DFT results

| Formula | Symmetry | System | Method | Remark | Result |
|---|---|---|---|---|---|
| orthorhombic BaInAs | Pnma | (011) facet | r²SCAN+rVV10 | - | surface energy 0.70 J/m² |
| orthorhombic ordered Hf$_{0.125}$Zr$_{0.875}$ | Immm | (100) facet | r2SCAN | - | work function 3.23 eV |
| tetragonal Ir$_5$Ge$_7$ | I4mm | - | r2SCAN | - | ratio of the second-greatest to the greatest of the three principal plasma energies 1; share of sunlight that a flat surface absorbs 50 %; transmittance of daylight through a film 200 nm thick 0.00 %; plasmonic quality −ε1/ε2 at 555 nm 0.00; reflectance at 555 nm 48 %; contrast of the reflectance between polarisations at 555 nm 7 points |
| tetragonal MnPd$_2$Ag | I4/mmm | - | r2SCAN | - | shear modulus 46 GPa; Young's modulus 124 GPa |
| orthorhombic MgSn$_2$As$_2$ | Cmc2$_1$ | (023) facet | r²SCAN+rVV10 | may be polar | surface energy 0.61 J/m² |
| orthorhombic TiV$_2$O$_4$ | Cmmm | - | r²SCAN+U | - | density 4.59 g/cm³; energy above competing phases 56 meV/atom |
| rhombohedral YScO$_2$ | R$\bar{3}$m | - | r²SCAN, with independent particles | - | film's extinction coefficient k at 193 nm 0.73; film's refractive index n at 193 nm 1.91; thickness for an optical density of 3 at 193 nm 146 nm |
| rhombohedral TlDyTe$_2$ | R$\bar{3}$m | - | HSE06 | 4f levels left out | calculated least direct gap 2.04 eV |